amorphous In-Zn-O with In:Zn = 1:2, O atom (bonded to 1 In and 3 Zn at 1.91 to 2.08 Å), defect-free, quenched sample 3 | LAK on r2SCAN geometries (remark: such values missed their lab check; a learned potential made the glass) | ¹⁷O C_Q 2.68 MHz
cubic Mo3Al (Pm-3n), interstitial P atom, most stable site, P next to 3 Mo and 2 Al, host Mo displaced off the lattice sites | r²SCAN | nearest P–Mo separation 2.13 Å | nearest P–Al separation 2.36 Å | off-centre distance of phosphorus from the closest ideal molybdenum site (vacated) 1.30 Å
F-43m AlP host with carbon incorporated at 1.56% of the phosphorus lattice positions (3.8×10²⁰ cm⁻³), periodic array of neutral dopants, at the undoped r2SCAN lattice, no spin-orbit coupling | r²SCAN (remark: the same calculation in HSE06 missed its lab check) | calculated Δ(EC − EV) of the pristine host with the same density p of jellium-compensated holes 0.013 eV | Drude effective mass of the pure host with as many valence-band holes on a homogeneous negative background 0.628 mₑ | unscreened plasma energy of the pristine host with as many holes and a uniform compensating background charge 0.913 eV
InGaZnO4:La (R3m, 11.1% substitution on the In site, [La] = 1.4×10²¹ cm⁻³), crystal with Ga and Zn in separate layers, periodic array of neutral dopants, at the undoped r2SCAN lattice, no spin-orbit coupling | r²SCAN (remark: not checked against measurements) | number of free carriers per dopant atom in the host bands 0.00
amorphous Hf2Si2O5N2, reaction Si-O + HBr → Si-Br + H-O of one molecule with one Si-O bond, at one 1.61 Å bond picked for a low transition state, with the attacked Si bonded to 3 O and 1 N, and the leaving O to 2 Si at an angle of 176° to the bond, with the molecule beside it, before it reacts | r2SCAN+rVV10 (remark: a learned potential made the glass; other bonds change too) | distance of the departing oxygen atom from the attacked silicon atom 1.62 Å | Si–Br_mol distance at the attacked Si 3.57 Å | distance between the attacking molecule's bromine and the transferring hydrogen 1.45 Å | O···H distance (leaving atom to transferred atom) 2.48 Å
unmodified (10-10) surface of B4-type (wurtzite) ZnO, ligand transfer O* + BF3 → O-BF2* + F*, which hands F to a top Zn atom (originally bonded to 3 O), 1.34 nm² cell | r2SCAN+rVV10 (remark: not checked against measurements; a higher saddle may lie on the way; the saddle covers only a later part of the step) | relative energy of the transition state, with the separated reactants as zero -1.40 eV
Si2H6* → SiH3SiH2* + H* on Co/Si-terminated CoSi(100) with 3.4 preadsorbed CH2CHCH2 per nm², 1.17 nm² cell | RPBE//rev-vdW-DF2 (remark: the layer rearranges into a higher form than its reference, and a lower one may exist; an adsorbed state may be short-lived; it may split as it lands) | activation barrier relative to the adsorbed reactant 0.11 eV
amorphous 10:1:1 indium-gallium-zinc oxide, In atom (neighbours O at 2.05, 2.07, 2.08 and 2.13 Å; nearest metal In at 3.19 Å; 2.28 Å from the defect) at an O vacancy (charge +2; the missing O was bonded to 4 In; nearest metals In at 2.3 Å, In at 2.5 Å, In at 2.5 Å, In at 3.1 Å and In at 3.6 Å) | r2SCAN ΔSCF (remark: not checked against measurements; a learned potential made the glass; without the cell's charged background, about 0.2 eV higher per unit of positive charge) | In 3d binding energy relative to the average for indium in the defect-free film 0.70 eV
amorphous Ga2O3 (a-Ga2O3), O atom (bonded to 4 Ga; 2.93 Å from the defect) at interstitial H (charge +1; as a hydroxyl; nearest metals Ga at 2.5 Å, Ga at 2.5 Å, Ga at 2.6 Å, Ga at 2.8 Å and Ga at 2.8 Å) | r²SCAN (remark: not checked against measurements; a learned potential made the glass; without the cell's charged background, about 0.2 eV higher per unit of positive charge; with the core hole its sign may differ) | ΔEB(O 1s, initial state) with respect to the pristine-film O average -0.23 eV | ΔEB(O 1s, initial state) with respect to the same site in the defect-free cell -0.03 eV
Ge-doped wurtzite Zn0.67Mg0.33O with Ge on 4.17% of cation sites and charge-compensating vacancies on 4.17% of cation sites, stress-free, one quasi-random Zn28Mg16Ge2O48 cell | HSE06 (remark: not checked against measurements) | vL along c at constant D 6.37 km/s
amorphous In-Zn oxide (In:Zn = 1:5), Zn atom (bonded to 4 O; 3.83 Å from the defect) at an O vacancy (charge 0; the missing O was bonded to 4 Zn; nearest metals Zn at 1.6 Å, Zn at 1.8 Å, Zn at 1.8 Å, Zn at 2.2 Å and Zn at 2.7 Å) | HSE06 on r2SCAN geometries (remark: such values missed their lab check; a learned potential made the glass; it may ionize in a larger cell) | ⁶⁷Zn quadrupole coupling constant (C_Q) 16.4 MHz
ZrC (Fm-3m), Bi migration by the vacancy mechanism, on C's site, paired with a vacancy of C | RPBE on r2SCAN geometries (remark: the same calculation in r2SCAN missed its lab check) | activation energy of diffusion at a fixed vacancy concentration 3.08 eV